compound; symmetry; case; method; remark; result
GB diffusion of Cd in the Σ5 (210)[001] symmetric tilt GB of fcc Cu; -; -; r2SCAN; this method missed its lab check; "activation energy for diffusion along [001] (including any defect formation energy) 1.39 eV; activation energy for diffusion along [1-20] (including any defect formation energy) 1.39 eV"
hydroxylated monoclinic ZrO2(-111), with 4.5 bridging OH per nm²; -; reaction aniline → NHPh* + H* (by N-H scission), 1.33 nm² cell; r2SCAN+rVV10; this method missed its lab check on barriers; transition-state energy referenced to the reactants at infinite separation -0.73 eV
the gas-phase dissociative ionization e⁻ + SiH2(CF3) → SiH(CF3)⁺ + H + 2 e⁻; -; -; PBE0-D3(BJ)//ωB97X-D3(BJ); not checked against measurements; minimum energy thermochemically required for the reaction at 0 K 12.26 eV
amorphous In-Ga oxide (In:Ga = 1:1); -; "O atom (of a hydroxyl; neighbours Ga at 1.94 Å (which has 5 O), In at 2.18 Å (6 O), In at 2.54 Å (6 O); H at 1.022 Å; 1.02 Å from the defect) at interstitial H (charge +1; as a hydroxyl; nearest metals Ga at 2.4 Å, Ga at 2.5 Å, In at 2.5 Å, In at 2.6 Å and Ga at 3.1 Å)"; r2SCAN with a full core hole; "such values missed their lab check; a learned potential made the glass"; "O K-edge XAS onset shift vs. the same atom in the defect-free structure 1.80 eV; shift of the intensity-weighted mean energy of the O K-edge absorption vs. the same atom with the defect absent 1.21 eV"
molybdenum disilicide; I4/mmm, No. 139; Zn solute, chemical potentials bounded by the elemental phases or spontaneous vacancy formation, competing compounds not considered; PBEsol on r2SCAN geometries; "not checked against measurements; may not be converged with the cell's size; this route is in doubt"; "activation energy for interstitial diffusion at equilibrium under Mo-rich conditions, referenced to the most stable site 6.93 eV; activation energy for interstitial diffusion at equilibrium under Si-rich conditions, referenced to the most stable site 6.03 eV"
e + Mo(C2H4)(CO)2 → C2H4 + Mo(CO)2+ + 2e (dissociative ionization, gas phase); -; -; CCSD(T)//ωB97X-D3(BJ); "not checked against measurements; a large triples correction"; minimum energy thermochemically required for the reaction at 0 K 8.79 eV
SiBr3I* on Si-terminated C54-TiSi2(111); -; -; r2SCAN+rVV10//rev-vdW-DF2; the same calculation in rev-vdW-DF2 missed its lab check; "binding energy to the surface (negative if bound) -0.51 eV; ΔE_form (ref. HBr(g), SiH4(g), HI(g), H2(g)) -3.54 eV"
low quartz (silica); -; Si-site Mg adjacent to O-site S, charge +2, atom: S with 2 O at 1.60 to 1.61 Å and 1 Si at 2.45 Å, part of the defect; r2SCAN; -; net Bader charge on S in the ground state 1.24 e
CH2CH(a) → CH2(a) + CH(a) at the Si-terminated TaSi2(10-12) surface; -; -; harmonic transition-state theory on optB88-vdW//rev-vdW-DF2; "the same calculation in rev-vdW-DF2 missed its lab check on barriers; the surface itself rearranges"; log10 of the reverse rate coefficient in s⁻¹ per surface site at 300 °C, for unit coverages of the reacting species 3.0
tetragonal Hf0.5Zr0.5O2:Ce (P42/nmc, Ce at 25% of cations); -; stress-free, Hf12Zr12Ce8O64 SQS supercell, one configuration; r2SCAN; "the same calculation in r2SCAN+rVV10 missed its lab check; the tetragonal cell is distorted, and is tetragonal only on average"; "mean static k value at fixed strain 44.9; lowest principal static κ at fixed strain 23.5; intermediate principal component of the static permittivity tensor (clamped) 51.5; greatest principal value of the static relative permittivity tensor at zero strain change 59.6"
a-HfO2-coated a-InGaZn4O7; -; mean line of the regular Ga atoms inside the amorphous InGaZn4O7 in a stack; HSE06 ΔSCF; one small model of the interface; E_B(Ga 2p, solid, from a-InGaZn4O7 VBM) − E_B(Ga 2p, GaCl3 gas, from E_vac) -11.08 eV
regular O atom near the interface of amorphous Al2O3 on ZnO(11-20); -; 3.1 Å into the amorphous Al2O3 from interface 1, total charge +1, reaction: O-H → H on another O, sought towards the channel's middle; HSE06 + transition-state theory with a kT/h prefactor; "one path at one site in one model; not checked against measurements"; "log10 of the ZPE-corrected forward rate constant in s⁻¹ at 125 °C -0.1; log10 of the ZPE-corrected forward rate constant in s⁻¹ at 400 °C 5.5; log10 k_r (s⁻¹, ZPE-corrected, T = 125 °C) 5.0; log10 k_r (s⁻¹, ZPE-corrected, T = 400 °C) 8.5"
germanium-I; -; Zn at a substitutional site, [defect] = 1×10²⁰ cm⁻³, q = -2, ignoring scattering from mobile carriers; r2SCAN + T-matrix and Boltzmann transport; this method missed its lab check on dopants that give free carriers; "lattice thermal conductivity at 300 K with defect scattering from the mass difference only 60.2 W/mK; lattice thermal conductivity at 300 K with defect scattering from force-constant changes only 45.9 W/mK"
CH3CH(CH3)NCHCHNC(CH)CH3 adsorbed on Al/Co-terminated CoAl(110); -; -; r2SCAN+rVV10//rev-vdW-DF2; "the same calculation in rev-vdW-DF2 missed its lab check; the slab's lower magnetic state isn't used"; formation energy referenced to gas-phase CH4, NH3 and H2 7.00 eV
amorphous InGaZnO4 with 6.9 OH per nm²; -; Ga atom (bonded to 3 C, and to O of the surface) of intact adsorbed GaEt3, coverage 0.86 per nm²; r2SCAN+rVV10; "one small patch, and a learned potential made the glass; the surface is metastable, as it has a lower form"; "minimum Ga–C bond length 1.99 Å; longest Ga–C bond length 2.01 Å; adsorbate–substrate bond distance d(Ga–O) 2.07 Å; perpendicular height above the outermost heavy atom of the adsorbate-free substrate 1.7 Å"
the gas-phase ion-pair formation e⁻ + W(OMe) → W⁺ + OCH3⁻ + e⁻; -; -; B2GP-PLYP-D3(BJ)//ωB97X-D3(BJ); "not checked against measurements; a ground state's spin is unsure"; minimum energy thermochemically required for the reaction at 0 K 10.26 eV